Simulation summary

Calculations on Sr4GeP4 [P-43n] with r2SCAN+rVV10 yield a bulk over shear modulus of 1.62, a longitudinal sound speed of 5.09 km/s, a transverse sound speed of 2.97 km/s, a mean sound speed of 3.29 km/s, a Debye temperature of 326 K and a minimum lattice thermal conductivity of 0.68 W/(m K). Calculations on MoPt3 [Pmmn] with DFT-r2SCAN (remark: metallic, and in good metals electrons carry most of the heat) yield a bulk over shear modulus of 2.78, a longitudinal sound speed of 4.80 km/s, a transverse sound speed of 2.36 km/s, a mean sound speed of 2.66 km/s, a Debye temperature of 319 K and a minimum lattice thermal conductivity of 0.86 W/(m K). With DFT-r2SCAN, we obtain for monoclinic AuCsO8Se2 [No. 12] a bulk over shear modulus of 1.71, a longitudinal sound speed of 2.90 km/s, a transverse sound speed of 1.66 km/s, a mean sound speed of 1.85 km/s, a Debye temperature of 213 K and a minimum lattice thermal conductivity of 0.52 W/(m K). With DFT-r2SCAN, we obtain for cubic Au4BaSn12 [No. 204] (remark: metallic, and in good metals electrons carry most of the heat) a bulk over shear modulus of 2.46, a longitudinal sound speed of 3.46 km/s, a transverse sound speed of 1.77 km/s, a mean sound speed of 1.99 km/s, a Debye temperature of 198 K and a minimum lattice thermal conductivity of 0.44 W/(m K). With DFT-r2SCAN, we obtain for orthorhombic B4Ba2Ir3Rh2 [No. 69] (remark: metallic, and in good metals electrons carry most of the heat) a bulk over shear modulus of 1.93, a longitudinal sound speed of 5.17 km/s, a transverse sound speed of 2.87 km/s, a mean sound speed of 3.19 km/s, a Debye temperature of 385 K and a minimum lattice thermal conductivity of 0.99 W/(m K). With DFT-r2SCAN, we obtain for tetragonal Fe4Si7Ta4 [No. 139] (remark: metallic, and in good metals electrons carry most of the heat) a bulk over shear modulus of 1.58, a longitudinal sound speed of 6.29 km/s, a transverse sound speed of 3.68 km/s, a mean sound speed of 4.09 km/s, a Debye temperature of 516 K and a minimum lattice thermal conductivity of 1.4 W/(m K). With DFT-r2SCAN, we obtain for MgPd4Sn3 [I4/mmm] (remark: metallic, and in good metals electrons carry most of the heat) a bulk over shear modulus of 4.78, a longitudinal sound speed of 3.99 km/s, a transverse sound speed of 1.62 km/s, a mean sound speed of 1.83 km/s, a Debye temperature of 209 K and a minimum lattice thermal conductivity of 0.59 W/(m K). With DFT-r2SCAN, we obtain for α-FeP4 a bulk over shear modulus of 1.16, a longitudinal sound speed of 8.63 km/s, a transverse sound speed of 5.47 km/s, a mean sound speed of 6.01 km/s, a Debye temperature of 736 K and a minimum lattice thermal conductivity of 1.8 W/(m K). Calculations on Ba3CoN2F [P4/mmm] with DFT-r2SCAN yield a bulk over shear modulus of 2.05, a longitudinal sound speed of 4.28 km/s, a transverse sound speed of 2.33 km/s, a mean sound speed of 2.60 km/s, a Debye temperature of 279 K and a minimum lattice thermal conductivity of 0.65 W/(m K). With r2SCAN+rVV10, we obtain for orthorhombic AgAsK2 [No. 63] a bulk over shear modulus of 1.93, a longitudinal sound speed of 3.37 km/s, a transverse sound speed of 1.87 km/s, a mean sound speed of 2.08 km/s, a Debye temperature of 201 K and a minimum lattice thermal conductivity of 0.42 W/(m K). Calculations on monoclinic Cu2Pd8Te [No. 12] with DFT-r2SCAN (remark: metallic, and in good metals electrons carry most of the heat) yield a bulk over shear modulus of 4.11, a longitudinal sound speed of 4.41 km/s, a transverse sound speed of 1.89 km/s, a mean sound speed of 2.14 km/s, a Debye temperature of 258 K and a minimum lattice thermal conductivity of 0.75 W/(m K). Calculations on orthorhombic AsTeZr [No. 71] with DFT-r2SCAN (remark: metallic, and in good metals electrons carry most of the heat) yield a bulk over shear modulus of 1.53, a longitudinal sound speed of 4.38 km/s, a transverse sound speed of 2.59 km/s, a mean sound speed of 2.87 km/s, a Debye temperature of 296 K and a minimum lattice thermal conductivity of 0.64 W/(m K). Calculations on Nb2PtSe6 [C2/m] with r2SCAN+rVV10 (remark: metallic, and in good metals electrons carry most of the heat) yield a bulk over shear modulus of 1.87, a longitudinal sound speed of 3.18 km/s, a transverse sound speed of 1.78 km/s, a mean sound speed of 1.98 km/s, a Debye temperature of 209 K and a minimum lattice thermal conductivity of 0.47 W/(m K). Calculations on Mo6PtGe [Pm-3] with DFT-r2SCAN (remark: metallic, and in good metals electrons carry most of the heat) yield a bulk over shear modulus of 2.25, a longitudinal sound speed of 6.12 km/s, a transverse sound speed of 3.23 km/s, a mean sound speed of 3.61 km/s, a Debye temperature of 434 K and a minimum lattice thermal conductivity of 1.1 W/(m K). With DFT-r2SCAN, we obtain for tetragonal Rh5Si2SnY2 [No. 127] (remark: metallic, and in good metals electrons carry most of the heat) a bulk over shear modulus of 2.45, a longitudinal sound speed of 5.36 km/s, a transverse sound speed of 2.76 km/s, a mean sound speed of 3.09 km/s, a Debye temperature of 360 K and a minimum lattice thermal conductivity of 0.93 W/(m K). With DFT-r2SCAN, we obtain for tetragonal Ca2Cu3Ge4Mn [No. 115] (remark: metallic, and in good metals electrons carry most of the heat) a bulk over shear modulus of 2.25, a longitudinal sound speed of 4.76 km/s, a transverse sound speed of 2.52 km/s, a mean sound speed of 2.81 km/s, a Debye temperature of 322 K and a minimum lattice thermal conductivity of 0.80 W/(m K). With DFT-r2SCAN, we obtain for rhombohedral AlO6ScZn3 [No. 160] a bulk over shear modulus of 2.90, a longitudinal sound speed of 7.20 km/s, a transverse sound speed of 3.50 km/s, a mean sound speed of 3.93 km/s, a Debye temperature of 524 K and a minimum lattice thermal conductivity of 1.6 W/(m K). With DFT-r2SCAN, we obtain for monoclinic Au8CuZn2 [No. 12] (remark: metallic, and in good metals electrons carry most of the heat) a bulk over shear modulus of 6.88, a longitudinal sound speed of 3.25 km/s, a transverse sound speed of 1.13 km/s, a mean sound speed of 1.29 km/s, a Debye temperature of 151 K and a minimum lattice thermal conductivity of 0.47 W/(m K). With DFT-r2SCAN, we obtain for orthorhombic Cu4SiSr [No. 65] (remark: metallic, and in good metals electrons carry most of the heat) a bulk over shear modulus of 2.17, a longitudinal sound speed of 4.89 km/s, a transverse sound speed of 2.61 km/s, a mean sound speed of 2.92 km/s, a Debye temperature of 347 K and a minimum lattice thermal conductivity of 0.90 W/(m K). With DFT-r2SCAN, we obtain for SrCaGe [Pnma] a bulk over shear modulus of 1.48, a longitudinal sound speed of 4.35 km/s, a transverse sound speed of 2.59 km/s, a mean sound speed of 2.87 km/s, a Debye temperature of 273 K and a minimum lattice thermal conductivity of 0.54 W/(m K). Calculations on rhombohedral Ga3TaZn3 [No. 166] with DFT-r2SCAN (remark: metallic, and in good metals electrons carry most of the heat) yield a bulk over shear modulus of 1.63, a longitudinal sound speed of 4.89 km/s, a transverse sound speed of 2.84 km/s, a mean sound speed of 3.15 km/s, a Debye temperature of 368 K and a minimum lattice thermal conductivity of 0.90 W/(m K). Calculations on normal spinel Mg2O4Ti [No. 227] with DFT-r2SCAN yield a bulk over shear modulus of 1.88, a longitudinal sound speed of 8.87 km/s, a transverse sound speed of 4.94 km/s, a mean sound speed of 5.50 km/s, a Debye temperature of 748 K and a minimum lattice thermal conductivity of 2.2 W/(m K). Measurements on Mg2O4Ti (Fd-3m) find a longitudinal speed of sound of 8.48 km/s (spinel, polycrystal) and a transverse speed of sound of 4.67 km/s (spinel, polycrystal). With DFT-r2SCAN, we obtain for LaTa6Sn6 [P6/mmm] (remark: metallic, and in good metals electrons carry most of the heat) a bulk over shear modulus of 1.54, a longitudinal sound speed of 4.73 km/s, a transverse sound speed of 2.79 km/s, a mean sound speed of 3.09 km/s, a Debye temperature of 331 K and a minimum lattice thermal conductivity of 0.74 W/(m K). Calculations on hexagonal MgS [No. 186] with DFT-r2SCAN yield a bulk over shear modulus of 2.82, a longitudinal sound speed of 6.54 km/s, a transverse sound speed of 3.21 km/s, a mean sound speed of 3.60 km/s, a Debye temperature of 379 K and a minimum lattice thermal conductivity of 0.90 W/(m K).